DFT results

ZrTi2GeO8 (No. 3), uniaxially strained by +3% along [010], zero transverse strain; rigid-ion Morse (force field); ΔE vs. the undeformed cell 11.12 meV/atom; applied uniaxial stress (σ > 0 for tension) 9.734 GPa
MoN (P63/mmc), -0.8% biaxial strain in the (0001) plane; SevenNet-l3i5 (machine-learned potential); ΔE vs. the undeformed cell 2.473 meV/atom; mean biaxial stress (tension positive) -4.961 GPa
intermetallic Ti3Ag (No. 221), +2% (001) biaxial strain, out-of-plane dimension fixed; PET-OMat-S (machine-learned potential); ΔE vs. the undeformed cell 7.410 meV/atom; mean biaxial stress (tension positive) 3.543 GPa
zinc gallium aluminum oxide ZnGaAlO4 (No. 74), ε_biax = +0.5% in the (001) plane; PET-OMAD-S (machine-learned potential); ΔE vs. the undeformed cell 0.381 meV/atom; mean biaxial stress (tension positive) 1.239 GPa